DFT results

Within PBE+D3(BJ), TiAsCl (P3m1, no. 156) (remark: doubtful) is found to have an average ε_∞ of 19.31.